Computed values

compound & case & method & Born effective charge Z* of La (average) [e] & Born effective charge Z* of Hf (average) [e] & Born effective charge Z* of Zr (average) [e] & Born effective charge Z* of W (average) [e] & Born effective charge Z* of O (average) [e] \\
\hline
La,W-codoped polar orthorhombic Hf$_{0.5}$Zr$_{0.5}$O$_{2}$ (Pca2₁) with 6.25% La and 3.12% W on the cation sites & stress-free, Zr$_{15}$Hf$_{14}$La$_{2}$WO$_{64}$ SQS supercell, one configuration & r²SCAN+rVV10 & 4.35 & 5.27 & 5.35 & 6.61 & -2.65 \\